Simulation summary

Within DFT-PBEsol, substitutional Mn on the Ni site (Mn_Ni) in trigonal Ni2Fe in P-3m1, trigonal (1 in 18) is found to have a density of states within about 0.4 eV of the Fermi energy of 1.155 states/eV per atom, a spin polarization near the Fermi level of -31.27 %, a net spin magnetic moment per cell of 36.59 Bohr magnetons and a largest atomic spin magnetic moment of 3.022 Bohr magnetons.

Substitutional Zr on the Ti site (Zr_Ti) (next to 6 N) in trigonal Ti8Si2C3N3 in P-3m1, trigonal (12.5% Zr) was studied in LDA (VWN), where its density of states within about 0.4 eV of the Fermi energy equals 0.323 states/eV per atom.

A neutral Ag vacancy (V_Ag) in tetragonal Zn2Ag2Ca in I4/mmm, tetragonal (25-atom cell) was studied in DFT (LDA), where its density of states within about 0.4 eV of the Fermi energy equals 0.455 states/eV per atom.

Substitutional Ag on the Ni site (Ag_Ni) in cubic NiPd7 in Fm-3m, cubic (1 in 4) was studied in DFT-r2SCAN, where its density of states within about 0.4 eV of the Fermi energy equals 1.195 states/eV per atom, its spin polarization near the Fermi level equals -43.58 % and its largest atomic spin magnetic moment equals 1.111 Bohr magnetons.